Calculated properties

Sc2AuAl3 in P3m1, cell parameters taken from Sc2AuGa3 by DFT-PBEsol -> average nearest-neighbour interatomic distance 2.640 Å, average distance from the Al site to its first coordination shell 2.815 Å
Y2Pt3PdSn2 in P3m1, cell parameters taken from Y2Pt3PdGa2 by DFT-r2SCAN -> average nearest-neighbour interatomic distance 2.704 Å, mean distance d_avg of the 6 nearest atoms from the Sn site 2.645 Å
Hf3Au in P4/mmm by DFT-r2SCAN (remark: doubtful) -> average nearest-neighbour interatomic distance 2.994 Å, c-axis lattice parameter 8.120 Å
Cs3SbO4 in Imm2, cell parameters taken from Cs3BiO4 by DFT-HSE06 -> average nearest-neighbour interatomic distance 2.243 Å, mean distance d_avg of the 4 nearest atoms from the Sb site 1.890 Å
Sn4Cd4SeSTe6 in P-1, cell parameters taken from Sn4Ge4SeSTe6 by DFT-r2SCAN -> average nearest-neighbour interatomic distance 2.953 Å, mean distance d_avg of the 6 nearest atoms from the Cd site 3.023 Å
MgTa4InC2 in P-6m2, cell parameters taken from MgZr4InC2 by DFT-r2SCAN -> average nearest-neighbour interatomic distance 2.487 Å, mean distance d_avg of the 3 nearest atoms from the Ta site 2.224 Å
NbMoO5 in P4/n, cell parameters taken from VMoO5 by DFT-r2SCAN -> average nearest-neighbour interatomic distance 1.786 Å, average distance from the Nb site to its first coordination shell 1.774 Å
BaSrAgCuO4 in Pmmm, shear strain of +3.6% between the [100] and [001] directions by DFT-r2SCAN -> average nearest-neighbour interatomic distance 2.144 Å, shortest Ag–X distance (X in the first shell) 2.194 Å, distance from silver to the furthest atom in its first coordination sphere 2.194 Å
stannite Cu2ZnSiTe4 in I-42m, +3% [110] uniaxial strain, lateral dimensions fixed by DFT-HSE06 -> average nearest-neighbour interatomic distance 2.583 Å, shortest Si–X distance (X in the first shell) 2.551 Å, distance from silicon to the furthest atom in its first coordination sphere 2.562 Å
H2VO3 in C2/c, magnetic moments reversed on every other (001) plane by r²SCAN+D3(BJ) (remark: doubtful) -> average nearest-neighbour interatomic distance 1.217 Å
Fe7Sn in I4/mmm, cell parameters taken from Fe7Ge by DFT-r2SCAN -> average nearest-neighbour interatomic distance 2.493 Å, mean distance d_avg of the 12 nearest atoms from the Sn site 2.609 Å
RuCo3Ag in R3m, cell parameters taken from RuCo3Cu by DFT-PBEsol -> average nearest-neighbour interatomic distance 2.408 Å, mean distance d_avg of the 12 nearest atoms from the Ag site 2.617 Å